DFT results

According to r2SCAN+rVV10, trisilylamine adsorbed on amorphous HfO2 with 6.7 OH per nm² (adsorbed as the whole molecule, 0.84 per square nanometre) (remark: one small patch, and a learned potential made the glass) has a length of the shortest adsorbate-to-surface H-Hf bond of 2.44 angstrom and a largest Δd(Si-N) on adsorption of -0.011 angstrom.